At the PBEsol level, ruthenium diffusion along the coincidence-site-lattice interface between iridium (111) and titanium-terminated TiN(111) (16:13 coincidence cell, rotation angle 13.9°, TiN strained by 0.8% and 0.8%) (remark: the same calculation in r2SCAN missed its lab check; an idealized interface; metastable, as the host can rebuild around the defect) shows an energy barrier for migration along [-101] of the pair formed by Ru on an Ir site and an Ir vacancy of 2.93 eV and an energy barrier for migration along [1-21] of the pair formed by Ru on an Ir site and an Ir vacancy of 2.93 eV.